Calculated properties

- bare monoclinic HfO2(-111), C atom (in C2F3O2; bonded to 2 O and C) of reacted CF3COOH (split into C2F3O2 (on Hf) and H (on O)), coverage 0.76 per nm²: r2SCAN on r2SCAN+rVV10 geometries (remark: other products may be lower; less sure, as electrons probably drifted into a level that the hole pulls down) net Bader charge of the core-ionized carbon atom, core-hole charge included 0.58 e, Bader electrons gained by the adsorbate upon core-hole creation (overestimates the charge transfer) 0.34